Calculated properties

MS-PBEl predicts that trigonal ZrW2Cr2MoN6 [P312, trigonal] has a density of states within about 0.4 eV of the Fermi energy of 0.537 states/eV per atom.
rVV10+U gives hexagonal BaRuO3 (barium ruthenate) [P6_3mc, hexagonal] (remark: doubtful: the cells may be in different spin or electronic states, so their differences needn't come from the stated change) a density of states within about 0.4 eV of the Fermi energy of 0.600 states/eV per atom.
OFR2 predicts that Au5Sn [R32] has a density of states within about 0.4 eV of the Fermi energy of 0.276 states/eV per atom.
r²SCAN predicts that a S substitutional on O in tetragonal YbBi2O4I [P4/mmm, tetragonal] (1 out of 16) (remark: doubtful: two programs disagree under PBEsol) has a density of states within about 0.4 eV of the Fermi energy of 1.421 states/eV per atom.
HSE06 predicts that a Hf substitutional on U in cubic USi3 (uranium trisilicide) [Pm-3m, cubic] (12.5% Hf doping) has a density of states within about 0.4 eV of the Fermi energy of 0.457 states/eV per atom.
optB86b-vdW predicts that Pb4S3 [C2/m] has a density of states within about 0.4 eV of the Fermi energy of 0.330 states/eV per atom.
r²SCAN gives a neutral P antisite on the Nb site in orthorhombic ZrNb2P [Cmcm, orthorhombic] (24-atom simulation cell) a density of states within about 0.4 eV of the Fermi energy of 0.466 states/eV per atom.
PBEsol predicts that a neutral Zn vacancy in Ba4Rh2AuZn [P-6m2] (32-atom cell) has a density of states within about 0.4 eV of the Fermi energy of 0.765 states/eV per atom.